Simulation summary

process e⁻ + H2SO4 → SO2(OH)⁻ + OH (DEA, gas phase), parent molecule: sulfuric acid; CCSD(T)//ωB97X-D3(BJ) (remark: not checked against measurements); thermochemical threshold energy at 0 K 0.61 eV
gas-phase EI fragmentation pathway Si(CF3)Cl3 + e⁻ → Si(CF3)Cl2 + Cl⁺ + 2e⁻; B2GP-PLYP-D3(BJ)//ωB97X-D3(BJ) (remark: not checked against measurements); thermochemical threshold energy at 0 K 17.56 eV
gas-phase dissociative ionization e⁻ + Se(SiMe3)F → Se(SiMe3) + F⁺ + 2 e⁻; r2SCAN-D4//ωB97X-D3(BJ) (remark: not checked against measurements); thermochemical threshold energy at 0 K 20.83 eV
the gas-phase dissociative electron attachment e⁻ + ZnEt(NEt2) → ZnEt⁻ + NEt2; PBE0-D3(BJ)//ωB97X-D3(BJ) (remark: not checked against measurements); thermochemical threshold energy at 0 K 2.15 eV